amorphous La₀.₇P₀.₃O₁.₈/4H-SiC; r²SCAN with hybrid band edges (remark: a learned potential made the glass); hole barrier height: 1.59 eV
monoclinic AlWO₄(201̄)/cubic BaSnO₃(110) junction; r²SCAN+rVV10; separation work: 0.752 J m-2; shortest film–substrate distance: 1.82 Å; interface dipole: 1.11 eV